Calculated properties

According to DD-RSH-CAM, a ruthenium-for-lanthanum substitution in rhombohedral AlLaO3 has a nearest-neighbour Ru–O distance, charge state +3 of 1.77 Å, a Ru off-site displacement, q = +3 of 0.88 Å, a nearest-neighbour Ru–O distance, charge state +1 of 1.92 Å, a Ru off-site displacement, q = +1 of 0.97 Å, a nearest-neighbour Ru–O distance, charge state 0 of 1.93 Å and a Ru off-site displacement, q = 0 of 0.96 Å.